First-principles data

Compound  Space group  Case  Functional  Remark  Result
AgNi2CoF8  Cmmm  -  r2SCAN+U  without LO-TO splitting  ω_max(Γ) 512 cm^-1
Pt3Ge  I4/mcm  electrons  r2SCAN + SOC  The undoped crystal's own electrons and holes change the coefficient by 10 μV/K or more up to 10²⁰ per cm³ at 300 K, up to 10²¹ at 600 K and up to 10²¹ at 900 K, and the second set's often at heavier doping and lower temperature too. Those values, of which some even have their sign reversed, hang on the overlap, and on giving electrons and holes the same relaxation time. HSE06 gives these bands no gap  Seebeck coefficient (1e+18 cm⁻³ doping, 300 K) 39 uV/K; Seebeck coefficient (1e+19 cm⁻³ doping, 300 K) 37 uV/K; Seebeck coefficient (1e+20 cm⁻³ doping, 300 K) 26 uV/K; Seebeck coefficient (1e+21 cm⁻³ doping, 300 K) -30 uV/K
AgAlSiSe4  I-4  -  r2SCAN+rVV10 and r2SCAN  -  maximum longitudinal piezoelectric stress coefficient 0.20 C/m2; maximum longitudinal piezoelectric coefficient d33* 4.4 pC/N; highest shear-mode piezoelectric charge coefficient 8.5 pC/N; magnitude of the hydrostatic piezoelectric coefficient dh 0.0 pC/N; largest longitudinal piezoelectric voltage constant 59.4 mV m/N; highest thickness coupling coefficient k_t² 0.8 %
LiGeBO4  I-4  -  r²SCAN  -  average on-site harmonic force constant for lithium 67 N/m; average on-site harmonic force constant for germanium 606 N/m; average on-site harmonic force constant for boron 492 N/m; average on-site harmonic force constant for oxygen 346 N/m
Ca3BN3  P4/mmm  electrons  HSE06 + SOC  -  maximum PF/τ at 600 K with a Seebeck coefficient of at least 100 μV/K in magnitude 7.0 ×10¹⁰ W/(m K² s); maximum PF/τ at 900 K with a Seebeck coefficient of at least 100 μV/K in magnitude 13 ×10¹⁰ W/(m K² s)
NiGeF6  R-3  -  r2SCAN+U  -  root mean square atomic displacement (Ni, ∥ c, 298 K) 0.075 Å; √⟨u_⊥c²⟩ of Ni at 298 K 0.078 Å; root mean square atomic displacement (Ge, ∥ c, 298 K) 0.067 Å; √⟨u_⊥c²⟩ of Ge at 298 K 0.072 Å; root mean square atomic displacement (F, ∥ c, 298 K) 0.102 Å; √⟨u_⊥c²⟩ of F at 298 K 0.099 Å
LiBiF6  R-3  at 300 K  r²SCAN  -  percentage ratio of third-order to harmonic forces under classical thermal sampling 20; percent 4-phonon contribution to τ⁻¹ of heat-carrying phonons 14; Wigner coherence term as a percentage of total κL 14
K3VO2(SO4)2  P21  -  r²SCAN  -  elastic tensor component C46 0.4 GPa
DyAlO3  Pnma  -  r²SCAN  -  u_rms(Dy) along a at 298 K 0.060 Å; √⟨u_b²⟩ of Dy at 298 K 0.059 Å; root mean square atomic displacement (Dy, ∥ c, 298 K) 0.060 Å; u_rms(Al) along a at 298 K 0.057 Å; √⟨u_b²⟩ of Al at 298 K 0.054 Å; root mean square atomic displacement (Al, ∥ c, 298 K) 0.056 Å
CdAlSbS  R3m  -  r2SCAN+rVV10  -  percentage change in lattice constant a for a volume change of 1% 0.35; Δc/c (%) per 1% ΔV/V 0.30
CsDySiS4  P212121  -  r2SCAN+rVV10 and r2SCAN  -  elastic tensor component C11 58.0 GPa; elastic tensor component C12 16.4 GPa; elastic tensor component C13 11.2 GPa; elastic tensor component C22 75.8 GPa; elastic tensor component C23 11.7 GPa; elastic tensor component C33 51.4 GPa
IrSbTe  P213  electrons  r2SCAN + SOC  The undoped crystal's own electrons and holes change the coefficient by 10 μV/K or more up to 10¹⁹ per cm³ at 900 K, and the second set's often at heavier doping and lower temperature too. Those values hang on the gap, and on giving electrons and holes the same relaxation time. r2SCAN usually makes a gap too narrow. HSE06 gives these bands a gap of 1.22 eV  maximum power factor per unit relaxation time (PF/τ) at 300 K 5.1 ×10¹⁰ W/(m K² s); maximum power factor per unit relaxation time (PF/τ) at 600 K 25 ×10¹⁰ W/(m K² s); maximum power factor per unit relaxation time (PF/τ) at 900 K 54 ×10¹⁰ W/(m K² s)